Calculated properties

- PrCO in C2/m, monoclinic: HSE06 hybrid DFT ΔH$_{f}$ -1.89 eV/atom
- ScCo2B2 in I4/mmm: r2SCAN meta-GGA bulk modulus K 184 GPa
- Ca2N in R-3m: linear response in r2SCAN total EPC strength 0.10
- Na2H4Te2O7 in P-1: r2SCAN+rVV10 crystallographic density D$_{x}$ 3.72 g/cm3, signed distance to the hull of all other phases (positive above) -7 meV per atom, cohesive energy 3.76 eV/atom
- stannite-type Cu$_{2}$CdGeTe$_{4}$: HSE06 hybrid DFT calculated minimum direct energy gap 0.75 eV, calculated energy gap including spin-orbit interaction 0.51 eV, crystallographic density D$_{x}$ 5.91 g/cm3, signed distance to the hull of all other phases (positive above) -5 meV per atom; vs experiment: density = 6.05 g/cm³ (tetragonal)
- Cr$_{3}$GaC$_{2}$(10$\bar{1}$2) in P6$_{3}$/mmc, hexagonal: r2SCAN meta-GGA work function 4.28 eV
- CaSiO$_{3}$ in C2/c, monoclinic, temperature: 300: Boltzmann equation in the hybrid HSE06 mean phonon thermal conductivity at room temperature from Boltzmann transport with the HSE06 hybrid functional 4.01 W m-1 K-1, κ$_{L}$ along the lowest-κ direction at room temperature (HSE06, BTE) 2.79 W m-1 K-1, anisotropy factor κ$_{lat}$(max)/κ$_{lat}$(min) at room temperature from the BTE with the HSE06 hybrid functional 2.18, average phonon linewidth-to-frequency ratio at room temperature from the Boltzmann transport equation with HSE06 2.54 %, relative coherence contribution to the lattice thermal conductivity at room temperature (BTE, HSE06) 16.30 %; vs experiment: CaSiO3 (wollastonite, P-1): thermal conductivity = 4.03 W/(m K) (polycrystal, 298 K, mineral aggregate, average over orientations)
- Sr$_{3}$Mo$_{2}$O$_{9}$ in C2/c, monoclinic: HSE06 hybrid DFT net spin moment 0.00 μB per atom
- HfNbN$_{2}$ in P4/mmm, tetragonal: r2SCAN, from the optical spectrum plasma frequency of the Drude term 9.25 eV
- Bi$_{2}$SiO$_{5}$ in Cmc2$_{1}$, orthorhombic: r2SCANh volume per atom 13.9 Å³ per atom
- BaMo$_{3}$O$_{10}$ in P2$_{1}$/c, monoclinic: r2SCAN+U volume per atom 13.9 Å³ per atom
- TbMnSi in P4/nmm, tetragonal, wavelength: 633, thickness: 10: r2SCAN meta-GGA b* 4, chroma C* 4, α$_{sol}$ (flat surface) 51 %, visible light transmittance of a film 10 nm thick 26 %, width of the photon-energy interval showing hyperbolic behaviour 0.00 eV, absolute reflectance anisotropy between polarizations at 633 nm 6 points
- LiHgPO₄ in P4̄2₁m, #113: at 0 K, r2SCAN maximum r$_{ij}$^S 2.62 pm/V, maximum clamped EO figure of merit n³r/ε$_{r}$ (ε$_{r}$ in the field direction) 1.79 pm/V, clamped (n³r)_max 15.2 pm/V
- CaMgGeO4 in Pnma: r2SCAN+rVV10 ΔH$_{f}$ -2.73 eV/atom
- V$_{3}$(P$_{2}$O$_{7}$)$_{2}$ in P2$_{1}$/c, monoclinic: r2SCAN+U bulk modulus K 72 GPa
- VWO$_{4}$ in Pbcn, orthorhombic: r2SCAN+U ΔH$_{f}$ -2.28 eV/atom
- MnBO$_{3}$ in C2/c, monoclinic, temperature: 300: Boltzmann equation in the hybrid HSE06 (remark: without scattering by spins) mean phonon thermal conductivity at room temperature from Boltzmann transport with the HSE06 hybrid functional 14.84 W m-1 K-1, κ$_{L}$ along the lowest-κ direction at room temperature (HSE06, BTE) 6.50 W m-1 K-1, anisotropy factor κ$_{lat}$(max)/κ$_{lat}$(min) at room temperature from the BTE with the HSE06 hybrid functional 3.20
- Cd2AsI in I-42d, temperature: 300: r2SCAN+rVV10 lattice contribution to the thermal conductivity at room temperature, maximized over direction (Boltzmann equation, r2SCAN functional) 0.70 W m-1 K-1, isotropic average of the lattice thermal conductivity tensor at room temperature without isotopic disorder (phonon Boltzmann equation, r2SCAN meta-GGA) 0.69 W m-1 K-1, 4ph scattering rate Γ$_{4ph}$ normalised by the total rate for heat-carrying modes at room temperature (BTE with r2SCAN force constants) 41.0 %, MFP below which phonons contribute 50% of κ$_{lat}$ at room temperature (r²SCAN, BTE) 19.5 nm, lattice contribution to the thermal conductivity along a at room temperature (Boltzmann transport, r2SCAN functional) 0.68 W m-1 K-1, b-axis lattice thermal conductivity at room temperature from the Boltzmann transport equation with r2SCAN 0.68 W m-1 K-1
- HfMoN$_{2}$ in Pnma, orthorhombic: HSE06 hybrid DFT volume per atom 10.7 Å³ per atom
- ZnSnSbAs in Cc, monoclinic: r2SCAN+rVV10 calculated minimum direct energy gap 0.18 eV
- Na$_{4}$CdP$_{2}$(10$\bar{1}$1) in R$\bar{3}$m, rhombohedral: r2SCAN meta-GGA γ$_{surf}$ 0.29 J m⁻²
- Sr$_{2}$PrSbO$_{6}$ in P2$_{1}$/c, monoclinic: HSE06 hybrid DFT (remark: 4f levels left out) calculated minimum direct energy gap 5.65 eV
- NaNbO(P$_{2}$O$_{7}$) in P2$_{1}$/c, monoclinic: r2SCAN meta-GGA volume per atom 14.5 Å³ per atom
- barium lead cerium oxide (Ba₂PbCeO₆) in R3̄, #148: the Bethe-Salpeter equation for an X-ray absorption spectrum (on r2SCAN's bands) BSE-calculated cross-section σ at the first peak of the oxygen K-edge NEXAFS spectrum 1.53 Mb